{"compound": "interface between two C40 VSi2(0001) slabs with 7 interfacial Cl atoms per nm²", "system": "stacking from bottom to top, close-packed rows parallel", "method": "r2SCAN meta-GGA", "remark": "an idealized interface", "Bader net charge per nm² of interface, Cl [e/nm²]": -5.0}
{"compound": "ZrNi2Si2", "space_group": "I4/mmm", "system": "(001) top surface, current in that plane and perpendicular to [100], single crystal with fully diffuse surfaces", "method": "r²SCAN + a Boltzmann size-effect model", "remark": "not checked against measurements; its bulk resistivity comes from a calculation that missed its lab check", "line resistivity at 295 K (5 nm CD, aspect ratio 1) [μΩ-cm]": 44.5, "line resistivity at 295 K (10 nm CD, aspect ratio 1) [μΩ-cm]": 29.6, "line resistivity at 295 K (20 nm CD, aspect ratio 1) [μΩ-cm]": 22.3}
{"compound": "La1 Ni1 Sn1", "space_group": "Pnma", "system": "structure optimized with r2SCAN, axes chosen so that a > c > b", "method": "LAK + Boltzmann transport with a constant mean free path", "remark": "not checked against measurements", "three-axis-averaged transverse orbital Δρ/ρ(0) at Bℓ = 100 T nm (ℓ the mean free path) [%]": 2.1, "three-axis-averaged transverse orbital Δρ/ρ(0) at Bℓ = 1000 T nm (ℓ the mean free path) [%]": 54, "orbital Δρ_∥/ρ_0 averaged over three axes at Bℓ = 100 T·nm [%]": 1.3, "orbital Δρ_∥/ρ_0 averaged over three axes at Bℓ = 1000 T·nm [%]": 26}
{"compound": "hydroxylated α-cristobalite SiO2(101) with 4.9 single silanols per nm²", "system": "etch step (*NH)2(*O)SiF + HCl(g) → (*NH)(*O)SiClF···*NH2 (HCl adding across the Si-N back bond; NH in place of two of the site's O neighbours), 1.63 nm² surface cell", "method": "HSE06-D3(BJ)//r²SCAN+rVV10", "remark": "not checked against measurements", "E_ads before reaction (negative = bound) [eV]": -0.39, "ΔE_rxn (separated reactants → product) [eV]": -0.05}
{"compound": "diamond cubic Si", "space_group": "Fd-3m", "system": "Al on Si's site next to In on Si's site, in its lowest form at each charge", "method": "HSE06 hybrid DFT", "remark": "the pair may not be bound; one charge would lose its carrier to a band", "(1−/2−) CTL above the VBM [eV]": 1.14, "pressure derivative of the (-1/-2) level position above the valence-band maximum [meV/GPa]": -2, "pressure derivative of the (-1/-2) level depth below the conduction-band minimum [meV/GPa]": -16}
{"compound": "aluminium nitride (AlN)", "system": "Sn_{Al}, direction-averaged, q = +1, n_def = 1e20 cm⁻³, carrier-phonon scattering not included", "method": "r²SCAN + T-matrix and Boltzmann transport", "remark": "this method missed its lab check on dopants that give free carriers; the defect's scattering is probably a little low", "phononic thermal conductivity k_ph at 200 K [W m-1 K-1]": 187, "phononic thermal conductivity k_ph at 400 K [W m-1 K-1]": 109, "phononic thermal conductivity k_ph at 600 K [W m-1 K-1]": 78.3}
{"compound": "gas-phase dissociative ionization e⁻ + La(iPrCp)2 → La(iPrCp)⁺ (rearranged) + iPrCp + 2 e⁻", "method": "ωB97M-V//ωB97X-D3(BJ)", "remark": "not checked against measurements", "thermodynamic energy threshold E_thr at 0 K [eV]": 8.83}
{"compound": "substrate-free GeO2 film (tetragonal rutile, P42/mnm) with (100) orientation and 10 layers of cations", "system": "zero adsorbate coverage", "method": "one-shot HSE06 on r²SCAN+rVV10 orbitals and geometries", "remark": "not checked against measurements; the k-mesh can miss a band edge", "electron affinity from the bulk CBM, averaged over both surfaces [eV]": 5.86}
{"compound": "CuAu-I ordered InGaAs2", "space_group": "P-4m2", "system": "P_{i}, atomically ordered alloy, minimum-energy site along the migration pathway", "method": "HSE06 hybrid DFT", "remark": "a rival form or path lies close; not checked against measurements", "ΔV_rel (q = +1, E_F = E_V) [Å³]": 26.8, "relaxation volume in charge state +1 with the Fermi level at the conduction band minimum [Å³]": 43.5}
{"compound": "clean β-Ga2O3(010)", "system": "ligand transfer O* + SOCl2 → O-SOCl* + Cl*, which hands Cl to a top Ga atom (originally bonded to 3 O), 1.37 nm² surface cell", "method": "transition-state theory on HSE06-D3(BJ)//r²SCAN+rVV10", "remark": "not checked against measurements; a barrierless path may exist; the surface is metastable, as it has a lower form", "log10 of the rate constant (s⁻¹) from the adsorbed state at 150 °C": 11.8, "log10 of the rate constant (s⁻¹) from the adsorbed state at 250 °C": 11.9, "log10 of the rate constant (s⁻¹) from the adsorbed state at 350 °C": 12.0}
{"compound": "Al/Ta co-doped tetragonal ZrO2 (P42/nmc) with 3.12% Al and 3.12% Ta on the cation sites", "system": "stress-free, Zr30AlTaO64 SQS supercell, one configuration", "method": "HSE06 on r²SCAN+rVV10 geometries", "remark": "not checked against measurements", "computed electronic band gap (counting any defect levels) [eV]": 5.49}
{"compound": "clean β-Si3N4(0001) surface", "system": "N atom (in C2H6N; bonded to 2 C, and to Si of the surface) of the adsorbed product of the step SiMe3(NMe2) → SiMe3* + NMe2*, adsorbate coverage of 0.67 per nm²", "method": "r²SCAN on r²SCAN+rVV10 geometries", "remark": "the surface is metastable, as it has a lower form; the product may have lower forms", "initial-state Bader charge of N (no core hole) [e]": -1.58, "Bader charge on N in the core-hole state, including the charge of the hole [e]": -1.34, "Bader electron gain ΔN of the adsorbate in response to core ionization (overestimates the transferred charge)": 0.21}